Calculations on [Co(C3H4N2)2(H2O)4]3+ in water (octahedral, singlet, ligand bound by 2 ring N, protonated at ring N ×2; ligand, in any protonation state: imidazole) with ωB97M-V/SMD//B3LYP-D4 with no outer waters yield a Wiberg bond index (WBI) for Co–N(ligand ring) of 0.50, a minimum Co–water Wiberg bond order of 0.28 and a largest Wiberg index between cobalt and any aqua ligand of 0.34.